First-principles data

We ran transition-state theory on ωB97M-V//r2SCAN+rVV10 on the reaction C4H10O3P* + H* → C4H10 + HO3P* at a full inhibitor layer of butylphosphonic acid (bound by BuPO3H2 + OH* → PC4H10O3* + H2O; 5.4 per nm²) on a-Al2O3 with an OH site density of 7.2 sites/nm² (cell footprint 1.11 nm²) (remark: r2SCAN+rVV10 missed its lab check on layers' densities and losses; a higher saddle may lie on the way; one patch of a glass that a learned potential made; other bonds change too; the slab has a lower form; with estimated vibrations) and found that its log10 of the forward rate constant in s⁻¹ at 250 °C is -18.7. When MoNiP8 [#163] (at the r2SCAN equilibrium geometry) is calculated with PBEsol + Boltzmann transport with a constant mean free path (remark: the same calculation in r2SCAN missed its lab check; the mean Hall coefficient's sign depends on the scattering that is assumed), the ordinary R_H at 295 K (H ∥ a, low-field limit, negative if electron-like) is -16.6 ×10⁻¹⁰ m³/C, the R_H (ordinary, B → 0, B ∥ c, T = 295 K, negative if electron-like) is -11.3 ×10⁻¹⁰ m³/C and the low-field ordinary Hall constant at 295 K, averaged over field directions (positive if hole-like) is -14.8 ×10⁻¹⁰ m³/C. When H adatom on Ir(111) precovered with 3.9 F atoms per nm² (1.03 nm² of surface per periodic cell) is calculated with rev-vdW-DF2, the closest H(ads)–Ir(surf) contact is 1.60 Å. We ran r2SCAN on an O atom (bonded to 1 In, 1 Ga and 2 Zn at 1.85 to 2.29 Å) in amorphous In-Ga-Zn oxide (In:Ga:Zn = 4:2:3) (defect-free, quenched sample 4) (remark: such values missed their lab check; a learned potential made the glass; the sign means little, as η is near 1) and found that its ¹⁷O quadrupole coupling constant (C_Q) is 2.03 MHz and its η (EFG) is 0.94. When the reaction Ga* + 3 HCl(g) + 2 pyridine(g) → Ga vacancy holding 3 H + GaCl3(py)2(g) (py = pyridine) at a top Ga atom (originally bonded to 3 O) on bare beta-Ga2O3(010) (simulation cell with a 1.37 nm² cross-section parallel to the surface) is calculated with RPBE//r2SCAN+rVV10 (remark: not checked against measurements; the surface is metastable, as it has a lower form), the overall reaction energy, normalized per atom removed is -5.03 eV. We ran r2SCAN+rVV10//rev-vdW-DF2 on the reaction Al(N(CH3)2)I* → AlI* + N(CH3)2* on Al-terminated θ-CuAl2(001) (remark: the same calculation in rev-vdW-DF2 missed its lab check) and found that its activation energy from the adsorbed reactant is 1.19 eV. We ran HSE06 on r2SCAN geometries on an In atom (neighbours O at 2.05, 2.05, 2.13, 2.30 and 2.61 Å; nearest metal Zn at 3.15 Å; 6.39 Å from the defect) at an O vacancy holding one H (charge 0; as H on metal; the missing O was bonded to 1 Ga and 2 Zn; nearest metals Ga at 1.8 Å, Zn at 2.1 Å, Zn at 2.7 Å, Zn at 2.8 Å and Zn at 3.7 Å) in amorphous In-Ga-Zn oxide (In:Ga:Zn = 1:1:2) (remark: a learned potential made the glass; it may ionize in a larger cell; this form is never the stable one in HSE06) and found that its N_s↑ − N_s↓ in the atom's PAW sphere is 0.003 electrons, its p-orbital spin population in the atom's PAW sphere is 0.001 electrons and its local d spin magnetization in the PAW sphere is 0.001 electrons. We ran DD-RSH-CAM on the point defect Ni_i in ZB InP (remark: a lower state may be missing; unreliable, as a larger cell changes the relaxation energy greatly; this method missed its lab check on levels) and found that its average phonon energy for electron capture in charge state +2 is 26 meV.